Simulation summary

PBE predicts that YAlN2 (space group R-3m) has a theoretical smallest direct gap of 2.131 eV. GW (G0W0 from LDA) predicts that Mo1 Se1 Te1 (space group #164) (-3.6% equibiaxial strain in (0001)) (remark: doubtful) has a theoretical smallest direct gap of 1.370 eV.